C5 Hf2 Nb1 Ta2 in R-3m (ε_biax = +1% in the (0001) plane) was studied in rSCAN, where its calculated Eg equals 0.00 eV.

Sc3AlO6 in R3 was studied in DFT (PBE), where its calculated Eg equals 4.32 eV.

Li2IrO3 in C2/m (+3% uniaxial strain along [001]) was studied in HSE06@PBE (remark: doubtful: the step to a band edge, which was taken from another method's bands, may not hold here), where its calculated Eg equals 1.62 eV.

lonsdaleite (C) in P63/mmc (-1.5% biaxial strain in the (10-10) plane) was studied in DFT (PBE), where its calculated Eg equals 3.24 eV. Measurements on unstrained C (diamond, Fd-3m) find a band gap of 5.3 eV (298 K).